Simulation summary

With r²SCAN+rVV10, we obtain for the point defect W_{i} in GaSb a W–Ga nearest-neighbour bond length for charge +1 of 2.58 Å and a W–Ga nearest-neighbour bond length for charge 0 of 2.54 Å. With DD-RSH-CAM, we obtain for the point defect W_{i} in GaP a W–Ga nearest-neighbour bond length for charge +2 of 2.53 Å, a W–Ga nearest-neighbour bond length for charge +1 of 2.51 Å and a W–Ga nearest-neighbour bond length for charge 0 of 2.50 Å.